Compound  Symmetry  System  measured  Functional  Remark  Surface energy [J/m²]
ZrNb3C2N2  P3m1  (11-20) surface, 7.7 Å film  -  r2SCAN meta-GGA  doubtful: it includes the strain energy of another functional's geometry  3.03
monoclinic hafnium zirconate(010) slab  Pc  10.1 Å film  -  SevenNet-l3i5 (machine-learned potential)  -  1.60
triclinic Fe<sub>2</sub>BaP<sub>2</sub>O<sub>8</sub>(100) slab  P-1  12.1 Å film  -  DFT (PBE)  -  0.41
orthorhombic MoW<sub>2</sub>Ge<sub>2</sub>Si<sub>4</sub>(100) slab  Fmm2  6.9 Å film  -  DFT (PBEsol)  -  2.29
orthorhombic Ga<sub>2</sub>AlN<sub>3</sub>(100) slab  Imm2  7.9 Å film  -  r2SCAN meta-GGA  -  2.20
4H-elemental silver(0001) slab  P6<sub>3</sub>/mmc  7.1 Å film  Ag (Fm-3m): mean surface energy 1.14 J/m² (crystal-vapor)  EAM (force field)  -  0.62
rhombohedral TaTiC<sub>2</sub>(11-20) slab  R-3m  4.6 Å film  -  DFT (PBEsol)  -  3.99
rhombohedral Al<sub>3</sub>GaSb<sub>4</sub>(11-20) slab  R3m  11.0 Å film  -  DFT-LDA  doubtful: it includes the strain energy of another functional's geometry  0.71
orthorhombic In<sub>2</sub>TeS(100) slab  Pmn2<sub>1</sub>  6.3 Å film  -  PW91  doubtful: it includes the strain energy of another functional's geometry  0.41
trigonal Al<sub>2</sub>ScN<sub>3</sub>(0001) slab  P-3m1  12.7 Å film  -  DFT (PBE)  -  0.74
trigonal AlBNSb(11-20) slab  P3m1  5.1 Å film  -  r2SCAN meta-GGA  -  0.45
rhombohedral AlGaAu(11-20) slab  R-3m  6.4 Å film  -  DFT (PBEsol)  -  1.10
trigonal PbSiGe<sub>2</sub>(11-20) slab  P3m1  6.3 Å film  -  PET-OMat-S (machine-learned potential)  -  0.49
α-ZrSi  Pnma  (001) surface, 5.3 Å film  -  DFT-LDA  doubtful: it includes the strain energy of another functional's geometry  2.58
trigonal stannic oxide(10-10) slab  P3<sub>1</sub>21  10.6 Å film  -  DFT (PBE)  doubtful: it includes the strain energy of another functional's geometry  0.20
rhombohedral Ga<sub>13</sub>C<sub>2</sub>(0001) slab  R-3m  11.9 Å film  -  PET-MAD-S 1.6 (machine-learned potential)  -  1.26
orthorhombic NiCoFe(010) slab  Imm2  8.7 Å film  -  EAM (force field)  -  1.85
rhombohedral indium sulphide(0001) slab  R-3c  6.0 Å film  -  DFT (PBEsol)  doubtful: it includes the strain energy of another functional's geometry  0.37
tetragonal Hg<sub>2</sub>Mg(101) slab  I4/mmm  10.5 Å film  -  MS2  doubtful: it includes the strain energy of another functional's geometry  0.76
TiSi2  Immm  (010) surface, 15.4 Å film  -  RPBE  doubtful: it includes the strain energy of another functional's geometry  1.65
rhombohedral RuMgN<sub>2</sub>(11-20) slab  R3m  9.8 Å film  -  BLYP  doubtful: it includes the strain energy of another functional's geometry  0.36
CaFeCoAs2  I-4m2  (100) surface, 3.9 Å film  -  DFT (PBE)  doubtful  1.15
rhombohedral Si<sub>3</sub>C(11-20) slab  R3m  6.8 Å film  -  DFT (PBE)  -  0.93
monoclinic Ti<sub>6</sub>CN<sub>5</sub>(010) slab  C2/m  4.5 Å film  -  r2SCAN meta-GGA  doubtful: it includes the strain energy of another functional's geometry  3.08